| Formula | Symmetry | Case | Theory | Result |
|---|---|---|---|---|
| InRh2Sc | No. 123 | - | DFT-r2SCAN | ΔHf -0.91 eV atom⁻¹ |
| Sn5Sr19Te24 | No. 6 | gap: HSE06, wavelength: 589, thickness: 500 | an independent-particle absorption spectrum (r²SCAN+rVV10, shifted to HSE06's gap) | calculated absorption onset relative to the band gap 0.03 eV; index of refraction at 589 nm 3.50; birefringence at 589 nm 0.807 |